Computed values

dihafnium silicide (Hf2Si) (space group I4/mcm, no. 140), Cu_Hf center, 1 out of 16 by r²SCAN → mean density of states in a window of roughly ±0.4 eV centred on EF 0.542 states/eV per atom
Ti2TaFe (space group P4/mmm, no. 123), (110) surface plane, 12.6 Å thick by BEEF-vdW → mean density of states in a window of roughly ±0.2 eV centred on EF 0.849 states/eV per atom
LaAuS2 (space group C2/m, no. 12) by mTASK (remark: doubtful) → reciprocal of the direction-averaged inverse hole effective mass 0.749 mₑ
NbW3S3Se5 (space group Cm), neutral W vacancy (site 1 of 3), 24-atom cell, from the pure elements by optB88-vdW (remark: doubtful: it includes the strain energy of another functional's geometry) → defect formation energy 4.7 eV
ordered Ga0.5Al0.5As (space group P3m1, no. 156), neutral V_Al center (site 2 of 3), 48 atoms/cell by LDA (remark: doubtful: the moment doesn't fit the electron count, so bands are partly filled on this k-mesh) → total magnetic moment per cell 1.108 Bohr magnetons, highest spin moment of any atom 0.489 Bohr magnetons
sodium bismuthide (Na3Bi) (space group P-3c1, no. 165), Si_Bi center, 1 out of 6 by PBEsol → total magnetic moment per cell 0.920 Bohr magnetons
ZrAuIn (space group P63mc, no. 186), (11-20) surface plane, 9.1 Å thick by PBEsol → γ_surf 1.7 J/m^2
ordered Ga2S1.5Te1.5 (space group Cm, no. 8), free-standing 2D crystal, 1-layer slab by rVV10 (remark: doubtful) → work function 5.0 eV